DFT results

vacuum-separated HfO2 (112) slab containing 8 cation planes and constructed from the tetragonal structure (space group P42/nmc), +3% biaxially strained bare slab, indexed to a 3.6 × 3.6 × 5.2 Å cell by one-shot HSE06 on r²SCAN+rVV10 orbitals and geometries (remark: not checked against measurements) -> total energy of the uncleaved crystal at matching strain relative to that of undeformed monoclinic bulk (space group P21/c) 196.1 meV per cation
a free-standing (101) film of 8 cation layers cut from polar orthorhombic (Pca21) Hf0.5Zr0.5O2, polar axis c, Hf and Zr in alternate planes, at -3% biaxial strain, bare, faces named by its polarization as cut by one-shot HSE06 on r²SCAN+rVV10 orbitals and geometries (remark: not checked against measurements) -> total energy of the uncleaved crystal at matching strain relative to that of undeformed monoclinic bulk (space group P21/c) 144.4 meV per cation
polar o-phase (Pca21) ZrO2 (011) film with 8 layers of metal ions and vacuum on both sides, polar c axis, +3% in-plane biaxial strain, 1 OH⁻ on the P+ face and 1 H⁺ on the P− face per 40 Å² by PBEsol on r²SCAN+rVV10 geometries (remark: not checked against measurements) -> total energy of the uncleaved crystal at matching strain relative to that of undeformed monoclinic bulk (space group P21/c) 121.8 meV per cation